## SnZrBa<sub>2</sub>O<sub>6</sub> (Fm-3m)
PBEsol results
remark: without LO-TO splitting
highest phonon wavenumber at q = 0 (without LO–TO splitting): 767 cm^-1

## Al<sub>2</sub>InScN<sub>4</sub> (P2/m), under 2 GPa pressure
r²SCAN results
maximum distance from Al to its first-shell neighbors: 2.103 Å
relative volume change: -0.848 %

## Ti2FeIr2PtAl2 (P-4m2)
PBEsol results
remark: without LO-TO splitting
highest phonon wavenumber at q = 0 (without LO–TO splitting): 373 cm^-1

## ZnY<sub>2</sub>BaSe<sub>5</sub> (I4/mcm), in the unit cell of BaLa<sub>2</sub>ZnSe<sub>5</sub>
TASK results
calculated lowest direct band-gap energy E<sub>dir</sub>: 1.702 eV

## Zr2TiTe6 (R-3)
r2SCAN+rVV10 results
electronic density of states near the Fermi level (within about 0.4 eV): 0.385 states/eV per atom
highest phonon frequency at q = 0 for the cell used in the calculation: 232.8 cm^-1

## CuNiYMg (F-43m)
PBEsol results
B<sub>0</sub>: 85 GPa

## InIr<sub>2</sub>Ta (I4/mmm)
OFR2 results
mean atomic volume: 16.1 Å^3/atom

## SiSn (P6<sub>3</sub>mc), (0001) plane strained biaxially by -2%
PBEsol results
elastic strain energy: 10.04 meV atom⁻¹
direction-averaged in-plane stress σ<sub>ip</sub> (positive for tension): -3.075 GPa

## Hg<sub>4</sub>CdSSe<sub>4</sub> (Imm2)
PET-OMAD-S (machine-learned potential) results
mean atomic volume: 28.0 Å^3/atom

## BaSiN<sub>2</sub> (I-42d)
r2SCAN+rVV10 results
m<sub>e</sub>*: 0.76 mₑ

## GaAl2P3 (Immm), on the lattice of GaAl2As3
rSCAN results
calculated band-gap energy: 0.00 eV

## AlGa<sub>2</sub>P<sub>2</sub>As (Imm2)
r²SCAN results
E<sub>form</sub>: -0.56 eV/atom

## GaSr (C2/m)
WC results
mean atomic volume: 32.7 Å^3/atom

## Ta<sub>2</sub>Pb<sub>3</sub>O<sub>8</sub> (R-3m)
mBEEF results
remark: doubtful: it includes the strain energy of another functional's geometry
E<sub>form</sub>: -2.16 eV/atom

## RuLaBa<sub>2</sub>O<sub>6</sub> (P-1), under 8 GPa pressure
PBEsol results
remark: not the ground state
lowest Γ-point phonon frequency excluding acoustic modes (imaginary reported as negative): 65.63 cm^-1

## Al<sub>3</sub>GaSbAs<sub>3</sub> (R3m), ε_[1-100] = -2.4%, uniaxial
HSE06 results
mean atomic volume: 24.1 Å^3/atom

## FeSi2 (P4/mmm), +2% uniaxial strain along [001]
vdW-DF3-opt1 results
remark: without LO-TO splitting
highest phonon wavenumber at q = 0 (without LO–TO splitting): 511 cm^-1

## NaLi3B2F10 (C2/m), +1% biaxial strain in the (001) plane, other dimensions held
PBEsol results
remark: without LO-TO splitting
highest phonon wavenumber at q = 0 (without LO–TO splitting): 1071 cm^-1

## Li<sub>3</sub>As (lithium arsenide) (Fm-3m)
HSE06 results
E<sub>form</sub>: -0.79 eV/atom
lab value: Li3As (P63/mmc): formation enthalpy = -340 kJ/mol

## Li<sub>2</sub>CsSb (R-3m)
HSE12 results
lowest Γ-point phonon frequency excluding acoustic modes (imaginary reported as negative): 33.83 cm^-1

## RuRh<sub>2</sub> (Immm)
r²SCAN results
electronic density of states near the Fermi level (within about 0.2 eV): 0.920 states/eV per atom
average Fermi velocity: 4.990 10⁵ m/s
polycrystalline shear modulus in the Voigt-Reuss-Hill approximation: 190.1 GPa
E<sub>Hill</sub>: 471.6 GPa
Poisson's ratio from the Hill-averaged bulk and shear moduli: 0.240
polycrystalline P-wave velocity: 6.693 km/s

## GaCuY<sub>2</sub> (Fm-3m)
r²SCAN results
E<sub>form</sub>: -0.48 eV/atom

## V5Co (P4/mmm)
r²SCAN results
remark: without LO-TO splitting
highest phonon wavenumber at q = 0 (without LO–TO splitting): 314 cm^-1

## CaGa<sub>2</sub>Se<sub>4</sub> (calcium selenogallate) (Cccm)
r²SCAN results
remark: doubtful
harmonic mean of the directional hole effective masses: 0.613 mₑ